compound, functional, remark, "maximum possible log10 k∞ at 200 °C, k∞ in s⁻¹", "maximum possible log10 k∞ at 300 °C, k∞ in s⁻¹", "maximum possible log10 k∞ at 400 °C, k∞ in s⁻¹"
gas-phase reaction As(vinyl)Cl2 → AsCl2 + vinyl, a collision-limit estimate on ωB97M-V//PBE0-D3(BJ), not checked against measurements, -13.0, -7.4, -3.5